First-principles data

(0001)-oriented β-Si3N4 with 6.0 NH2 and 6.0 NH surface species per nm², band of the antisymmetric N-H stretch of NH2 bonded to Si (one mode per cell) at the reacting site after the step Ru(dmbd)(CO)3 → Ru(dmbd)(CO)2* + CO (dmbd = 2,3-dimethylbutadiene), cell area 1.5 nm² by r2SCAN+rVV10 (remark: the product may have lower forms) -> ⟨d⟩ of the stretching bonds 1.014 angstrom, axial component of the bond's Cartesian interatomic force constant 41.1 eV/Å²
hydroxylated α-Al2O3(0001) surface with 15.3 bridging OH groups per nm², band of the Si-O stretch of O bonded to two Al and Si (one mode per cell) at the reacting site after the step O-H* + Si(nPr)Cl3 → O-Si(nPr)Cl2* + HCl, cell area 1.4 nm² by rev-vdW-DF2 (remark: the product may have lower forms) -> ⟨d⟩ of the stretching bonds 1.624 angstrom
α-cristobalite SiO2(101) with 4.9 single silanols per nm², band of the O-H stretch of hydrogen-bonded OH bonded to Si (the higher in wavenumber of 2 such; one mode per cell) at the reacting site after the step O-H* + Hf(OiPr)4 → O-Hf(OiPr)3* + iPrOH, 1.6 nm² cell by rev-vdW-DF2 (remark: the product may have lower forms) -> ⟨d⟩ of the stretching bonds 0.990 angstrom
Mo(110) (clean), band of the Mo-C stretch of CH3 bonded to Mo and Si (mixed with the skeletal bend at Si bonded to three C and three Mo; one mode per cell) at the reacting site before the step F* + SiMe3* → SiMe3F (earlier: SiMe3F dissociates at its bond to F), cell area 1.1 nm² by PBEsol -> ⟨d⟩ of the stretching bonds 2.554 angstrom